Computed values

## amorphous Ge50As12Ag5S33
r2SCAN meta-GGA results
remark: a learned potential made the glass
static dielectric constant: 20.8

## glassy 54.2TiO2·20.5Ta2O5·13.3SiO2·12ZrO2
r²SCAN+rVV10 results
remark: a learned potential made the glass
density: 5.260 g/cm³
Young's modulus: 102 GPa
mean coordination of the cations: 5.48
mean bond length: 1.940 Å
formation energy: -3.18 eV/atom

## amorphous Sn63Ga14Zn14Hf9 oxide
r²SCAN with HSE06's shift results
remark: a learned potential made the glass
calculated Tauc gap: 2.59 eV
refractive index at 633 nm: 2.052

## amorphous Zr74Ir26
r2SCAN meta-GGA results
remark: a learned potential made the glass
density: 9.332 g/cm³
mean coordination: 12.4
mean bond length: 3.104 Å
formation energy: -0.483 eV/atom

## amorphous Sb28In12Te60
r²SCAN with HSE06's shift results
remark: a learned potential made the glass
refractive index at 1550 nm: 4.666

## glassy 54SnO2·26ZnO·20MgO
r²SCAN+rVV10 results
remark: a learned potential made the glass
density: 5.811 g/cm³
Young's modulus: 112 GPa
mean coordination of the cations: 5.24
mean bond length: 2.040 Å
formation energy: -1.90 eV/atom

## amorphous Al59Ta32La9 oxide
r2SCAN meta-GGA results
remark: a learned potential made the glass
static dielectric constant: 13.1

## amorphous Al51Ca49 oxide
r²SCAN with HSE06's shift results
remark: a learned potential made the glass
calculated Tauc gap: 5.35 eV
refractive index at 633 nm: 1.704

## glassy (TiO2)0.69(HfO2)0.23(ZrO2)0.08
r²SCAN with HSE06's shift results
remark: a learned potential made the glass
calculated Tauc gap: 4.03 eV
refractive index at 633 nm: 2.371

## glassy 52.7In2O3·24.4MgO·22.9WO3
r2SCAN meta-GGA results
remark: a learned potential made the glass
static dielectric constant: 17.5

## glassy Ga22Ge17Si29Te32
r²SCAN+rVV10 results
remark: a learned potential made the glass
density: 4.698 g/cm³
Young's modulus: 52.1 GPa
mean coordination: 3.54
mean bond length: 2.534 Å
formation energy: 0.0108 eV/atom

## glassy Al0.8Hf0.2O0.851N0.5
r2SCAN meta-GGA results
remark: a learned potential made the glass
static dielectric constant: 11.7